First-principles data

Within r²SCAN ΔSCF on r²SCAN+rVV10 geometries, a surface Ir atom (bonded to 9 Ir, and to Cl and Ti of the adsorbate; 0.1 Å above the adsorbate-free surface's top heavy atom) beside the adsorbed product of the step TiCl3* → TiCl2* + Cl* (earlier: TiCl4 dissociates at its bond to Cl) on clean (111) surface of iridium (coverage 0.98 per nm²) (remark: its lab check passed, but had no case like this; the product may have lower forms) is found to have a core-level Ir 4f7/2 binding energy (from the Fermi level, calibrated to one measured line) of 60.48 eV, a core-level Ir 4f7/2 binding-energy shift (relative to the substrate's own line) of -0.32 eV, an initial-state part of the Ir 4f7/2 shift (relative to the substrate's own line) of -0.31 eV and a final-state (screening) part of the Ir 4f7/2 shift (relative to the substrate's own line) of -0.01 eV.